ZrNb<sub>2</sub>Tc<sub>3</sub> in P4/mmm, no. 123; r²SCAN; mean atomic volume: 16.5 Å3/atom